## transition state of the gas-phase silylation MoO2(acac)2 + SiHCl3 → MoO2(SiCl3)(acac) + Hacac, singlet path; Hacac: acetylacetone (enol), acac: acetylacetonate
ωB97X-D3(BJ) results
d(H–O) of the forming bond: 1.26 Å
Mayer bond order of the forming H-O bond: 0.34

## HfH(CH₃O)₃ + H₂ → HfH₂(CH₃O)₂ + CH₃OH protolysis transition state in the gas phase, singlet path
ωB97X-D3(BJ) results
d(H–O) of the forming bond: 1.20 Å
Mayer bond order of the forming H-O bond: 0.41

## product complex of the gas-phase protolysis Cu(hfac)(cod) + HI → Cu(cod)I + Hhfac, singlet; Hhfac: hexafluoroacetylacetone (enol), cod: 1,5-cyclooctadiene, hfac: hexafluoroacetylacetonate
ωB97X-D3(BJ) results
H-O bond distance (bond that forms during the reaction): 0.99 Å
Mayer bond order of the H–O bond formed in the reaction: 0.84

## SiF(OCH₃)₃ + HF → SiF₂(OCH₃)₂ + CH₃OH protolysis transition state in the gas phase, singlet path
ωB97X-D3(BJ) results
d(H–O) of the forming bond: 1.11 Å
Mayer bond order of the forming H-O bond: 0.59

## the reactant complex of the gas-phase protolysis Cu(hfac)(vtms) + N2H4 → Cu(NH2NH)(vtms) + Hhfac, singlet; Hhfac: hexafluoroacetylacetone (enol), hfac: hexafluoroacetylacetonate, vtms: vinyltrimethylsilane, SiC5H12
ωB97X-D3(BJ) results
H-O bond distance (bond that forms during the reaction): 2.15 Å
Mayer bond order of the H–O bond formed in the reaction: 0.03

## product complex of the gas-phase protolysis Cu(hfac)(cod) + HCl → Cu(cod)Cl + Hhfac, singlet; Hhfac: hexafluoroacetylacetone (enol), cod: 1,5-cyclooctadiene, hfac: hexafluoroacetylacetonate
ωB97X-D3(BJ) results
H-O bond distance (bond that forms during the reaction): 1.01 Å
Mayer bond order of the H–O bond formed in the reaction: 0.79

## reactant complex of the gas-phase protolysis Ru(acac)2(CO)2 + HCl → Ru(acac)Cl(CO)2 + Hacac, singlet; Hacac: acetylacetone (enol), acac: acetylacetonate
ωB97X-D3(BJ) results
H-O bond distance (bond that forms during the reaction): 1.77 Å
Mayer bond order of the H–O bond formed in the reaction: 0.04

## SiI₃OCH₃ + HI → SiI₄ + CH₃OH protolysis transition state in the gas phase, singlet path
ωB97X-D3(BJ) results
d(H–O) of the forming bond: 1.04 Å
Mayer bond order of the forming H-O bond: 0.70

## reactant complex of the gas-phase addition Mo((CH3)3CN)2Cl2 + H2O → Mo((CH3)3CNH)((CH3)3CN)(OH)Cl2, singlet
ωB97X-D3(BJ) results
length of the H–O bond that is cleaved in the reaction: 0.97 Å
H-O Mayer bond order (bond broken by the reaction): 0.94
Mo-O bond distance (bond that forms during the reaction): 2.32 Å
Mayer bond order of the Mo–O bond formed in the reaction: 0.31
H-N bond distance (bond that forms during the reaction): 3.70 Å
Mayer bond order of the H–N bond formed in the reaction: 0.00